Computed values

Formula & System & Method & Remark & Result \\
\hline
aqueous GeF$_{3}$-H + F⁻ reaction (Ge–H scission) & plus 3 explicit H2O, etchant conc. 1 M, proceeding associatively & LC-ωPBE-D3(BJ)/SMD//B3LYP-D4 & this method missed its lab check; the change with temperature is unreliable; ωB97M-V's barriers for Ge and SiGe are far above those from measured etch rates & log10(k$_{Eyring}$/s⁻¹) per bond at 80 °C with 1 mol/L etchant -1.6 \\
cleavage of the Ge-O bond in GeF$_{3}$-OSi(OH)$_{3}$ (a model cluster for Ge silicate) by aqueous HCl & associative reaction path, 1 M etchant as a preformed complex, 3 added explicit waters & r2SCAN-D4/SMD//B3LYP-D4 & this method missed its lab check; the change with temperature is unreliable & lg(k/s⁻¹) per bond from Eyring theory at 80 °C and c(preassociated etchant) = 1 mol/L 8.5 \\
wet-etch step in which aqueous H$_{2}$O$_{2}$ breaks the Hf-O bond of the HfO$_{2}$ cluster model Hf(OH)$_{2}$F-OHf(OH)$_{3}$ while keeping its own O-O bond & 3 additional explicit water molecules, 1 M etchant, pathway in which the metal first binds the incoming group & PBE0-D3(BJ)/SMD//B3LYP-D4 & this method missed its lab check; the change with temperature is unreliable; the metal has fewer neighbors than in many solids, so may react far more easily than its film; the metal may hold too few waters; ωB97M-V's barriers on metals are below measured ones; forms with a further bridge, which can be much lower, were left out & log10(k$_{Eyring}$/s⁻¹) per bond at 80 °C with 1 mol/L etchant 4.4 \\
rupture of the Si–N linkage upon HF$_{2}$⁻ attack on SiF$_{3}$–NHSiH$_{3}$ (a molecular model of silicon nitride) in aqueous media & plus 4 explicit H2O, etchant conc. 1 M, proceeding associatively & LC-ωPBE-D3(BJ)/SMD//B3LYP-D4 & this method missed its lab check; the change with temperature is unreliable; ωB97M-V's Si-N barriers are far below those from measured etch rates & log10(k$_{Eyring}$/s⁻¹) per bond at 80 °C with 1 mol/L etchant 7.5 \\
water-induced Si–O bond scission in aqueous Si(OH)$_{2}$F-OSi(OH)$_{3}$ (a molecular model of SiO$_{2}$) & neat H₂O, associative path, 4 added explicit H₂O & r2SCAN-D4/SMD//B3LYP-D4 & this method missed its lab check; the change with temperature is unreliable & log10(k$_{Eyring}$/s⁻¹) per bond at 80 °C in pure water 4.6; log10(k$_{Eyring}$/s⁻¹) per bond at 160 °C in pure water 4.1 \\
rupture of the Si–N linkage upon H$_{2}$F$_{3}$⁻ attack on Si(OH)F$_{2}$–NHSiH$_{3}$ (a molecular model of silicon nitride) in aqueous media & plus 3 explicit H2O, etchant conc. 1 M, proceeding associatively & LC-ωPBE-D3(BJ)/SMD//B3LYP-D4 & this method missed its lab check; the change with temperature is unreliable; ωB97M-V's Si-N barriers are far below those from measured etch rates & log10(k$_{Eyring}$/s⁻¹) per bond at 80 °C with 1 mol/L etchant 6.1 \\
Si-O bond breaking by HF$_{2}$⁻(aq) in SiGe modeled as a SiH(GeH$_{3}$)$_{2}$-OH cluster & plus 3 explicit H2O, etchant conc. 1 M, proceeding associatively & r2SCAN-D4/SMD//B3LYP-D4 & this method missed its lab check; the change with temperature is unreliable & log10(k$_{Eyring}$/s⁻¹) per bond at 80 °C with 1 mol/L etchant 4.4 \\
cleavage of the Sn–O bond by aqueous F⁻ in the Sn(OH)$_{3}$-OSn(OH)$_{3}$ cluster model of SnO$_{2}$ & 4 additional explicit water molecules, 1 M etchant, pathway in which the metal first binds the incoming group & LC-ωPBE-D3(BJ)/SMD//B3LYP-D4 & this method missed its lab check; the metal has fewer neighbors than in many solids, so may react far more easily than its film; the metal may hold too few waters; ωB97M-V's barriers on metals are below measured ones; forms with a further bridge, which can be much lower, were left out & log10(k$_{Eyring}$/s⁻¹) per bond at 25 °C with 1 mol/L etchant 3.1 \\
cleavage of the Ge–O bond by H$_{3}$PO$_{4}$ in water for the Ge(OH)$_{3}$-OSiH$_{3}$ cluster model of oxidized SiGe & plus 6 explicit H2O, etchant conc. 1 M, proceeding associatively & ωB97M-V/C-PCM//B3LYP-D4 & this method missed its lab check; the change with temperature is unreliable & log10(k$_{Eyring}$/s⁻¹) per bond at 80 °C with 1 mol/L etchant 1.6; log10(k$_{Eyring}$/s⁻¹) per bond at 160 °C with 1 mol/L etchant 1.5 \\
aqueous-phase H$_{2}$O$_{2}$ oxidation of the Si(OH)$_{3}$-SiH$_{2}$F cluster model of Si at its Si-Si bond & reactants plus 3 explicit H2O, etchant conc. 1 M, multistep oxidative route & DLPNO-CCSD(T)/CBS//B3LYP-D4 plus ωB97M-V/SMD solvation & this method missed its lab check; the change with temperature is unreliable & log10(k$_{Eyring}$/s⁻¹) per bond at 80 °C with 1 mol/L etchant 0.3 \\
combined attack of HF and H$_{3}$O⁺ on a GeH$_{3}$-SiH$_{3}$ cluster representing SiGe with Ge–Si bond rupture in aqueous medium & reactants plus 3 explicit H2O, preformed etchant complex conc. 1 M, direct non-adduct route & DLPNO-CCSD(T)/CBS//B3LYP-D4 plus ωB97M-V/SMD solvation & this method missed its lab check; the change with temperature is unreliable; ωB97M-V's barriers for Ge and SiGe are far above those from measured etch rates & lg(k/s⁻¹) per bond from Eyring theory at 80 °C and c(preassociated etchant) = 1 mol/L -18.9 \\
HF-mediated W–O bond scission in the WO$_{3}$ model cluster WO$_{2}$(OH)-OWO$_{2}$OH in water & +1 explicit H₂O, etchant 1 mol/L, metal coordinates the incoming group first & PBE0-D3(BJ)/SMD//B3LYP-D4 & this method missed its lab check; the change with temperature is unreliable; the vibrations don't confirm a saddle; the metal has fewer neighbors than in many solids, so may react far more easily than its film; the metal may hold too few waters; ωB97M-V's barriers on metals are below measured ones; forms with a further bridge, which can be much lower, were left out & log10(k$_{Eyring}$/s⁻¹) per bond at 80 °C with 1 mol/L etchant 5.6 \\